| crystal | space group | case | functional | result |
|---|---|---|---|---|
| CdRa$_2$O$_3$ | Immm, orthorhombic | - | r²SCAN+rVV10 | density 8.46 g/cm3; signed distance to the hull of all other phases (positive above) 53 meV/atom; cohesion energy 4.33 eV/atom |
| TiLiSiO$_4$ | C222$_1$, orthorhombic | no spin | HSE06 | calculated bandgap 1.72 eV |